We ran HSE06 on orthorhombic YCuO3(010) surface (Pbcm) (6.1 Å thin film) and found that its surface energy σ is 1.08 J/m^2.
When the (010) surface of CuTiGe (Pnma) (5.7 Å film) is calculated with PBEsol, the surface energy σ is 2.03 J/m^2.
When monoclinic La3In2Ga2(010) surface (C2/m) (6.2 Å thin film) is calculated with HSE06 (remark: doubtful: it includes the strain energy of another functional's geometry), the surface energy σ is 0.96 J/m^2.
When trigonal In2GaAs2Sb(10-10) surface (P-3m1) (10.2 Å thin film) is calculated with vdW-DF2 (remark: doubtful: it includes the strain energy of another functional's geometry), the surface energy σ is -0.14 J/m^2.